Simulation summary

Compound & Symmetry & Method & R at λ = 450 nm [%] & R at λ = 550 nm [%] & R at λ = 633 nm [%] & R at λ = 650 nm [%] \\
\hline
Sc2Mg3Hf2 & Cmmm & r²SCAN & 59 & 63 & 65 & 66 \\
Mg$_{2}$Ag$_{2}$Zn$_{15}$ & R-3m, #166 & r²SCAN & 78 & 77 & 73 & 72 \\
Ti$_{3}$MoPt & Cmcm, #63 & r²SCAN & 60 & 63 & 62 & 63 \\
Y$_{2}$PdSn$_{6}$ & Cmmm, #65 & r²SCAN & 56 & 59 & 63 & 64 \\
Mg$_{3}$PdAu$_{4}$ & P4/mmm, #123 & r²SCAN & 66 & 69 & 76 & 77 \\
ScHfAl$_{2}$ & Cmmm, #65 & r²SCAN & 48 & 51 & 53 & 53 \\
Ti2CS & P63/mmc & r²SCAN & 34 & 45 & 51 & 51 \\
Y$_{3}$NiB$_{7}$ & Cmcm, #63 & r²SCAN & 39 & 43 & 41 & 40 \\
Mo$_{2}$SbS$_{2}$ & P2$_{1}$/m, #11 & r²SCAN & 44 & 41 & 39 & 39 \\
Mg$_{4}$Rh$_{2}$GeSi & P-6m2, #187 & r²SCAN & 53 & 57 & 54 & 53 \\
CaHf$_{2}$Pt$_{2}$ & I4/mmm, #139 & r²SCAN & 41 & 38 & 48 & 50 \\
Pd$_{5}$Pt$_{2}$Zn$_{4}$ & C2/m, #12 & r²SCAN & 54 & 59 & 62 & 62 \\
AgTa2S4 & P-3m1 & r2SCAN+rVV10 & 36 & 32 & 29 & 28 \\
HfZr$_{5}$ & Cmmm, #65 & r²SCAN & 51 & 53 & 58 & 59 \\
BaAg$_{2}$Ga$_{3}$ & Cmcm, #63 & r²SCAN & 60 & 62 & 61 & 61 \\
CaY3Zn2 & P4/mmm & r²SCAN & 45 & 54 & 56 & 56 \\
ZnIn2 & I4/mcm & r²SCAN & 90 & 90 & 90 & 90 \\
HfAuZn & P-62m, #189 & r²SCAN & 51 & 58 & 58 & 58 \\
Y$_{2}$CuAu$_{3}$Ge$_{4}$ & P-4m2, #115 & r²SCAN & 53 & 55 & 56 & 55 \\
HfFe$_{2}$Al$_{5}$ & I4/mmm, #139 & r²SCAN & 49 & 54 & 55 & 55 \\
Y2Cu3ZnAl4 & P-4m2 & r²SCAN & 47 & 39 & 49 & 56 \\
Mg$_{13}$Ga$_{3}$ & Amm2, #38 & r²SCAN & 86 & 86 & 86 & 86 \\
PdAu2Bi4 & R-3m & r2SCAN+rVV10 & 63 & 68 & 70 & 70 \\
Ga$_{7}$Al$_{2}$ & P-31m, #162 & r²SCAN & 95 & 94 & 94 & 94 \\